{"formula": "Ni2NbGa", "sg": "No. 194", "xc": "r2SCAN meta-GGA", "volume [Å³ per atom]": 13.4}
{"formula": "Cu2GaBSe4", "sg": "No. 82", "xc": "AMSET without the carriers' screening of phonons (r2SCAN's bands fitted to HSE06's, with spin-orbit coupling)", "Seebeck coefficient with 10¹⁹ electrons per cm³ at 600 K by AMSET [μV/K]": -172, "rate at which polar phonons scatter electrons in the pure crystal at 600 K [per ps]": 27.1, "share of polar phonons in the pure crystal's scattering of electrons at 600 K [%]": 90, "conductivity with 10¹⁹ electrons per cm³ at 600 K by AMSET [S/cm]": 287}
{"formula": "NiAs-type magnesium selenide", "case": "temperature: 300, mass of: Se, mass: 127.6", "xc": "Boltzmann equation in r2SCAN+rVV10, with Se's mass set to 127.6", "mean lattice thermal conductivity at 300 K by the Boltzmann equation in r2SCAN, with one element's mass changed [W/(m K)]": 4.80, "lattice thermal conductivity in its best direction at 300 K by the Boltzmann equation in r2SCAN, with one element's mass changed [W/(m K)]": 5.78, "lattice thermal conductivity in its worst direction at 300 K by the Boltzmann equation in r2SCAN, with one element's mass changed [W/(m K)]": 4.31, "ratio of the best direction's lattice thermal conductivity to the worst's at 300 K by the Boltzmann equation in r2SCAN, with one element's mass changed": 1.34, "mean lattice thermal conductivity with one isotope of each element at 300 K by the Boltzmann equation in r2SCAN, with one element's mass changed [W/(m K)]": 4.95, "mean width of the phonons, as a share of their frequency, at 300 K by the Boltzmann equation in r2SCAN, with one element's mass changed [%]": 3.56}
{"formula": "CaAl2P2", "sg": "No. 194", "xc": "Boltzmann equation in the hybrid HSE06", "share of the lattice thermal conductivity that is tunnelling between modes at 300 K by the Boltzmann equation in HSE06 [%]": 1.46, "ratio of the best direction's lattice thermal conductivity to the worst's at 300 K by the Boltzmann equation in HSE06": 1.52, "lattice thermal conductivity in HSE06 at 300 K in the worst direction [W/(m K)]": 11.68, "mean width of the phonons, as a share of their frequency, at 300 K by the Boltzmann equation in HSE06 [%]": 0.68, "mean lattice thermal conductivity at 300 K by the Boltzmann equation in HSE06 [W/(m K)]": 15.70}
{"formula": "Pr2CdO2", "sg": "No. 139", "xc": "r2SCAN meta-GGA", "bulk modulus [GPa]": 64}
{"formula": "Bi4Ga2S9", "sg": "No. 165", "xc": "AMSET without the carriers' screening of phonons (r2SCAN's bands fitted to HSE06's, with spin-orbit coupling)", "share of polar phonons in the pure crystal's scattering of holes at 600 K [%]": 99, "ratio of the best axis's peak power factor with holes at 600 K by AMSET to the worst axis's at that doping": 1.8, "peak power factor with holes at 600 K by AMSET along the best axis [μW/(cm K²)]": 4.1, "conductivity with 10¹⁹ holes per cm³ at 600 K by AMSET [S/cm]": 18, "mobility with 10¹⁹ holes per cm³ at 600 K by AMSET [cm²/(V s)]": 11}
{"formula": "NdGaO3", "sg": "Pnma", "case": "temperature: 300, carriers: electrons, doping: 19", "xc": "r2SCAN meta-GGA", "mobility of electrons at 300 K by AMSET along the second-best axis [cm²/(V s)]": 79, "share of polar phonons in the pure crystal's scattering of electrons at 300 K [%]": 89, "rate at which polar phonons scatter electrons in the pure crystal at 300 K [per ps]": 37.8, "mobility with 10¹⁹ electrons per cm³ at 300 K by AMSET [cm²/(V s)]": 85, "conductivity with 10¹⁹ electrons per cm³ at 300 K by AMSET [S/cm]": 136, "peak power factor with electrons at 300 K by AMSET along the best axis [μW/(cm K²)]": 4.2}
{"formula": "CaGe3Se4(10-11) surface", "sg": "No. 160", "xc": "r2SCAN meta-GGA", "surface energy [J/m²]": 0.34}
{"formula": "Y6As5", "sg": "No. 12", "case": "gap: HSE06", "xc": "Meep, on PBEsol", "mask's difference in best focus between two pitches [nm]": 7.7, "contrast of the mask's dense lines [%]": 93.9}
{"formula": "SrIn2O4 (strontium indate)", "sg": "No. 62", "xc": "r2SCAN meta-GGA", "electronic permittivity by r2SCAN": 4.17}
{"formula": "NbVGeC", "sg": "No. 186", "xc": "r2SCAN meta-GGA", "formation energy [eV per atom]": -0.54}
{"formula": "LiSb4Se7", "sg": "No. 164", "xc": "r2SCAN+rVV10", "formation energy [eV per atom]": -0.40}
{"formula": "Ba3Sn5", "sg": "No. 63", "xc": "r2SCAN with the coupling to phonons", "Sommerfeld coefficient γ in r2SCAN [mJ/(mol K²)]": 13.57}
{"formula": "YbZn2Sb2", "sg": "No. 164", "xc": "r2SCAN meta-GGA", "density [g/cm³]": 7.27, "energy above competing phases [meV/atom]": -42, "cohesive energy [eV/atom]": 2.55, "states at Fermi level [per eV per atom]": 0.27}
{"formula": "N2S3O(131) surface", "sg": "No. 9", "xc": "r2SCAN+rVV10", "surface energy [J/m²]": 0.19}
{"formula": "Ca2CuIn3", "sg": "P3m1", "xc": "r2SCAN meta-GGA", "shear modulus [GPa]": 28, "Young's modulus [GPa]": 71}
{"formula": "La6Al11TaO28", "sg": "No. 5", "xc": "r2SCAN meta-GGA", "magnetic moment [μB per atom]": 0.00}
{"formula": "Y2Tl3", "sg": "No. 83", "xc": "r2SCAN meta-GGA", "density [g/cm³]": 9.70, "cohesive energy [eV/atom]": 3.30, "states at Fermi level [per eV per atom]": 0.49}
{"formula": "AgCuHgSiS4", "sg": "I-4", "case": "wavelength: 850, thickness: 800, diameter: 10, bias: 2.8, gap: HSE06, bands: hse06, shift: -0.42", "xc": "AMSET (on HSE06's bands)", "remark": "with an input set by hand", "mobility of electrons in the photodiode [cm²/(V s)]": 121.3, "mobility of holes in the photodiode [cm²/(V s)]": 10.4}
{"formula": "Sr2Mn3O8", "sg": "No. 12", "xc": "r2SCAN meta-GGA", "largest atomic moment [μB]": 2.51, "magnetisation [T]": 0.00, "lead of parallel spins over the best other order [meV per magnetic atom]": -18}
{"formula": "Ag2HgI4 (silver tetraiodomercurate)", "sg": "No. 111", "xc": "r2SCAN+rVV10", "remark": "without LO-TO splitting", "highest zone-center phonon [cm⁻¹]": 125}
{"formula": "TiGeO4", "sg": "No. 65", "xc": "r2SCAN meta-GGA", "lattice thermal conductivity in its best direction at 300 K by the Boltzmann equation in r2SCAN [W/(m K)]": 27.57}
{"formula": "ZrGeTe3", "sg": "No. 62", "xc": "r2SCAN+rVV10", "magnetic moment [μB per atom]": 0.00}
{"formula": "TlNbSe2", "sg": "No. 187", "xc": "r2SCAN meta-GGA", "ratio of the second-greatest to the greatest of the three principal plasma energies": 0.84, "share of sunlight that a flat surface absorbs [%]": 59, "transmittance of daylight through a film 200 nm thick [%]": 0.00, "plasmonic quality −ε1/ε2 at 555 nm": 0.00, "reflectance at 555 nm [%]": 42, "contrast of the reflectance between polarisations at 555 nm [points]": 13}